RPBE//rev-vdW-DF2 predicts that the reaction Ru(dmbd)(CO)* → Ru(dmbd)* + CO* on Ru(10-11) (dmbd: 2,3-dimethylbutadiene) has an activation energy from the adsorbed reactant of 0.13 eV.

optB88-vdW//rev-vdW-DF2 predicts that the reaction CH3N* → CH3* + N* on Mo(111) (remark: the same calculation in rev-vdW-DF2 missed its lab check) has an activation energy from the adsorbed reactant of 1.04 eV.